First-principles data

compound, symmetry, case, theory, theoretical band gap [eV], lab value
ordered Cd0.25Zn0.75Te, #160, -, PBEsol+D3(BJ), 0.78, -
Gd2S3-type Sc2O3, #62, -, HSE06, 3.97, "Sc2O3 (cubic, Ia-3): band gap 6.0 eV"
LuAu2In2, #139, lattice fixed to that of LaAu2In2, HSE06, 0.00, -
CsRb2LaI6, R3, -, HSE06, 4.79, -